MnPb3S2Te2 (R-3m) was studied in r2SCAN meta-GGA, where its maximum local spin moment equals 4.507 Bohr magnetons. SrVF6 (R-3m) was studied in r2SCAN meta-GGA, where its maximum local spin moment equals 0.963 Bohr magnetons. Within EV93, Eu2H3Br (P-3m1) is found to have a maximum local spin moment of 6.635 Bohr magnetons. MnGe2SSe2 (Imm2) was studied in SOGGA11, where its maximum local spin moment equals 4.328 Bohr magnetons. Ag1 In1 Mn1 Te3 (Cm) (uud state) was studied in DFT (PBEsol), where its maximum local spin moment equals 4.096 Bohr magnetons and its ΔE vs. the calculation with initially parallel spins equals -59.21 meV per Mn atom. Within rev-vdW-DF2, Cl6 Mg2 Mn1 (C2/m) (antiferromagnetic order between adjacent (110) planes) is found to have a maximum local spin moment of 4.407 Bohr magnetons and an energy relative to the FM-initialized state of -10.88 meV per Mn atom. C12H12Br2Cl2CuN2 (P-1) (+3% isotropic strain within the (001) plane) was studied in BEEF-vdW, where its maximum local spin moment equals 0.458 Bohr magnetons. BaVF6 (R-3m) was studied in ωB97X, where its maximum local spin moment equals 0.940 Bohr magnetons. Within HSE06 hybrid DFT, Co1 Ti1 (Pm-3m) (-3.6% [111] uniaxial strain) (remark: doubtful) is found to have a maximum local spin moment of 1.576 Bohr magnetons. Mo1 O6 Sn2 (P4_2/mnm) was studied in HSE06 hybrid DFT, where its maximum local spin moment equals 1.711 Bohr magnetons. Cd7 Mn1 Se1 Te7 (Pmm2) was studied in BLYP, where its maximum local spin moment equals 4.470 Bohr magnetons. Cl1 Cs2 Cu1 I5 Mn1 (Fmm2) (120-degree spiral spin configuration) was studied in HSEsol, where its maximum local spin moment equals 4.186 Bohr magnetons and its ΔE vs. the calculation with initially parallel spins equals 5.182 meV per Mn atom. Within LDA+U, Br3 Np1 (P6_3/m) (+2.4% isotropic strain within the (0001) plane) is found to have a maximum local spin moment of 4.035 Bohr magnetons, a strain energy of 3.691 meV atom⁻¹ and an average in-plane stress (tensile positive) of 0.919 GPa. Within WC, Ba1 Cu2 Eu1 F2 Se2 (P4mm) is found to have a maximum local spin moment of 6.776 Bohr magnetons. Within SCAN+rVV10, Al5 Co2 Ni1 Pt2 (Amm2) (+2.4% [010] uniaxial strain) (remark: doubtful) is found to have a maximum local spin moment of 1.073 Bohr magnetons. Within LDA+U+SOC, As1 Cd1 Gd1 O1 (P4/nmm) (in the unit cell of GdZnAsO) is found to have a maximum local spin moment of 6.813 Bohr magnetons and a max. abs. orbital moment on a single atom of 0.014 Bohr magnetons. F6 Tl1 U1 (R-3) was studied in TM, where its maximum local spin moment equals 1.083 Bohr magnetons. Within HSE06 hybrid DFT, MgVSe2 (C2/m) is found to have a maximum local spin moment of 2.640 Bohr magnetons. C4H12CuN2O4 (P2_1/c) (at a pressure of 0.5 GPa) was studied in HSE06+D3, where its maximum local spin moment equals 0.691 Bohr magnetons. Within r2SCAN meta-GGA, Co3 Zr1 (Pm-3m) (in the unit cell of ZrIr3) is found to have a maximum local spin moment of 1.327 Bohr magnetons. Cl4 Cr1 I2 V1 (C2/m) was studied in HSE06 hybrid DFT (remark: not the ground state), where its maximum local spin moment equals 2.948 Bohr magnetons. Within LDA+U, Ba1 Fe1 O6 Se1 (C2) (↑↑↓↓) is found to have a maximum local spin moment of 3.275 Bohr magnetons. Within DFT (PBEsol), Ag1 O6 V2 (P-1) (at a pressure of 8 GPa) is found to have a maximum local spin moment of 0.000 Bohr magnetons. Within PBEsol+U, Sr2Mn2OSe2F2 (I4/mmm) (spins ferromagnetic) is found to have a maximum local spin moment of 4.529 Bohr magnetons. Within r2SCAN meta-GGA, Eu2 O3 (P-3m1) (in the unit cell of Lu2O3) is found to have a maximum local spin moment of 5.877 Bohr magnetons. Within HSE06 hybrid DFT, CsTmS2 (P63/mmc) is found to have a maximum local spin moment of 1.988 Bohr magnetons. Ag2 Co1 S4 Sn1 (I-4) (-0.5% isotropic strain within the (001) plane) was studied in r2SCAN meta-GGA, where its maximum local spin moment equals 2.348 Bohr magnetons, its strain energy equals 0.185 meV atom⁻¹ and its average in-plane stress (tensile positive) equals -0.261 GPa. Within DFT (PBEsol), Br3 Cr1 H4 N1 (P6_3) is found to have a maximum local spin moment of 3.606 Bohr magnetons. Within HSE06 hybrid DFT, SrCoPdO6 (P-31m) is found to have a maximum local spin moment of 1.217 Bohr magnetons. Within GAM, Cl1 Eu2 H3 (P-3m1) (+2.4% isotropic strain within the (0001) plane) is found to have a maximum local spin moment of 6.764 Bohr magnetons, a strain energy of 4.769 meV atom⁻¹ and an average in-plane stress (tensile positive) of 2.001 GPa. Se2 Te4 V3 (P-6m2) was studied in optB86b-vdW, where its maximum local spin moment equals 0.890 Bohr magnetons. Co1 Mg5 S6 (C2/m) was studied in r2SCAN meta-GGA, where its maximum local spin moment equals 2.490 Bohr magnetons.